{"compound": "orthorhombic IrCo2Ni", "space_group": "Pmm2, orthorhombic", "method": "revPBE", "density of states within about 0.2 eV of the Fermi energy [states/eV per atom]": 1.023, "mean Fermi speed [10⁵ m/s]": 2.742, "spin polarization P close to the Fermi level [%]": -35.66, "highest spin moment of any atom [μ_B]": 1.941}
{"compound": "orthorhombic Rb2Co3S4", "space_group": "Fmmm, orthorhombic", "method": "WC", "E_f [eV atom⁻¹]": -0.78}
{"compound": "rutile HfO2", "space_group": "P42/mnm, tetragonal", "method": "r2SCAN", "hole effective mass mh* harmonically averaged over directions [m0]": 2.069}
{"compound": "tetragonal YAlO3", "space_group": "I4/mcm, tetragonal", "method": "r2SCAN", "remark": "doubtful: it includes the strain energy of another functional's geometry", "E − E(R-3c) [meV/atom]": 20.88}
{"compound": "monoclinic CdSnGe2O7", "space_group": "C2, monoclinic", "system": "+2% strain along the [100] axis, no transverse cell relaxation", "method": "LAK", "electron band mass [m0]": 0.27}
{"compound": "cubic Rb2SeBr6", "space_group": "Fm-3m, cubic", "system": "fixed K2SeBr6 cell", "method": "PBEsol", "theoretical minimum direct band gap [eV]": 1.909}
{"compound": "trigonal BaK2S2", "space_group": "P-3m1, trigonal", "method": "PBE0", "theoretical minimum direct band gap [eV]": 4.600}
{"compound": "tetragonal TlAlAs2", "space_group": "P4/mmm, tetragonal", "system": "under 3 GPa pressure", "method": "PBE+D3(BJ)", "remark": "doubtful", "density of states within about 0.2 eV of the Fermi energy [states/eV per atom]": 0.366}
{"compound": "monoclinic Hf3ZrTa2N6", "space_group": "C2, monoclinic", "method": "PET-OMAD-S (machine-learned potential)", "isotropic shear modulus μ (Hill approximation) [GPa]": 146.1, "Young's modulus (Voigt–Reuss–Hill average) [GPa]": 370.3, "Poisson's ratio from the Hill-averaged bulk and shear moduli": 0.267, "longitudinal sound speed in the polycrystalline material [km/s]": 5.854, "transverse elastic wave velocity in the polycrystal [km/s]": 3.300, "Debye temperature from elastic constants [K]": 490.5}
{"compound": "orthorhombic LiAg3O2", "space_group": "Ibam, orthorhombic", "system": "+1.12% [010]/[001] shear strain", "method": "PBEsol", "electron band mass [m0]": 1.69}
{"compound": "Pt2Ni2Ga3Al3", "space_group": "Pm", "system": "+3% biaxial strain in the (001) plane, other dimensions held", "method": "SevenNet-l3i5 (machine-learned potential)", "elastic strain energy [meV/atom]": 23.67, "mean in-plane stress (negative in compression) [GPa]": 7.636}
{"compound": "marcasite-type RuSb2", "space_group": "Pnnm", "system": "-1.5% biaxial strain in the (100) plane", "method": "PET-OMat-S (machine-learned potential)", "elastic strain energy [meV/atom]": 5.959, "mean in-plane stress (negative in compression) [GPa]": -2.952}